When the 197Au Mössbauer spectrum of AuAlSn [P4/nmm] is calculated with r2SCAN, the quadrupole splitting (Au) is 0.39 mm/s, the field gradient Vzz (Au) is 3.69 ×10²¹ V/m² and the field gradient's asymmetry (Au) is 0.00. We ran r2SCAN on 197Au Mössbauer spectroscopy of Ba4IrAu [I4/mcm, #140] and found that its quadrupole splitting (Au) is -0.10 mm/s, its field gradient Vzz (Au) is -0.92 ×10²¹ V/m² and its field gradient's asymmetry (Au) is 0.00. When the 197Au Mössbauer spectrum of Mg4Au2Ga5 [P2/m] is calculated with r2SCAN, the quadrupole splitting (Au) is 2.43 mm/s, the field gradient Vzz (Au) is 22.8 ×10²¹ V/m² and the field gradient's asymmetry (Au) is 0.19. We ran r2SCAN on the 193Ir Mössbauer spectrum of Ti2Mn2RuIrSi2 [P-4m2] and found that its quadrupole splitting (Ir) is -0.04 mm/s, its field gradient Vzz (Ir) is -0.28 ×10²¹ V/m² and its field gradient's asymmetry (Ir) is 0.00. We ran r2SCAN on 197Au Mössbauer spectroscopy of YAuGa2 [Cmcm, #63] and found that its quadrupole splitting (Au) is -0.68 mm/s, its field gradient Vzz (Au) is -5.66 ×10²¹ V/m² and its field gradient's asymmetry (Au) is 0.90. We ran r2SCAN on 197Au Mössbauer spectroscopy of Zr5AuSb3 [P63/mcm, #193] and found that its quadrupole splitting (Au) is 0.41 mm/s, its field gradient Vzz (Au) is 3.86 ×10²¹ V/m² and its field gradient's asymmetry (Au) is 0.00. When 197Au Mössbauer spectroscopy of Ba3AuIn3Ge2 [P-62m, #189] is calculated with r2SCAN, the quadrupole splitting (Au) is -0.54 mm/s, the field gradient Vzz (Au) is -5.09 ×10²¹ V/m² and the field gradient's asymmetry (Au) is 0.00. We ran r2SCAN on the 197Au Mössbauer spectrum of Mg3Ag2Au2 [C2/m] and found that its quadrupole splitting (Au) is -0.53 mm/s, its field gradient Vzz (Au) is -4.96 ×10²¹ V/m² and its field gradient's asymmetry (Au) is 0.20. When 193Ir Mössbauer spectroscopy of Na3Tl3IrO8 [R-3m, #166] is calculated with r2SCAN, the quadrupole splitting (Ir) is 2.75 mm/s, the field gradient Vzz (Ir) is 17.8 ×10²¹ V/m² and the field gradient's asymmetry (Ir) is 0.00. When 197Au Mössbauer spectroscopy of C10H10AuCl5N2 [Ibam, #72] is calculated with r²SCAN+rVV10, the quadrupole splitting (Au) is -0.20 mm/s, the field gradient Vzz (Au) is -1.82 ×10²¹ V/m² and the field gradient's asymmetry (Au) is 0.47. When 197Au Mössbauer spectroscopy of Pd4Ag7Au [P-1, #2] is calculated with r2SCAN, the quadrupole splitting (Au) is -0.85 mm/s, the field gradient Vzz (Au) is -7.98 ×10²¹ V/m² and the field gradient's asymmetry (Au) is 0.06. We ran r²SCAN+rVV10 on 197Au Mössbauer spectroscopy of PtAu2Bi4 [Cmmm, #65] and found that its quadrupole splitting (Au) is 1.92 mm/s, its field gradient Vzz (Au) is 16.2 ×10²¹ V/m² and its field gradient's asymmetry (Au) is 0.88. We ran r²SCAN+rVV10 on 197Au Mössbauer spectroscopy of AuSnTe3 [P-1, #2] and found that its quadrupole splitting (Au) is 2.51 mm/s, its field gradient Vzz (Au) is 22.8 ×10²¹ V/m² and its field gradient's asymmetry (Au) is 0.48. We ran r2SCAN on 193Ir Mössbauer spectroscopy of BaIr2GeP [I4mm, #107] and found that its quadrupole splitting (Ir) is 1.88 mm/s, its field gradient Vzz (Ir) is 11.9 ×10²¹ V/m² and its field gradient's asymmetry (Ir) is 0.41. When 193Ir Mössbauer spectroscopy of VFeIrAl [F-43m, #216] is calculated with r2SCAN, the quadrupole splitting (Ir) is -0.17 mm/s, the field gradient Vzz (Ir) is -1.12 ×10²¹ V/m² and the field gradient's asymmetry (Ir) is 0.00. When 197Au Mössbauer spectroscopy of CoAuSb6 [C2/m, #12] is calculated with r²SCAN+rVV10, the quadrupole splitting (Au) is 0.30 mm/s, the field gradient Vzz (Au) is 2.68 ×10²¹ V/m² and the field gradient's asymmetry (Au) is 0.60.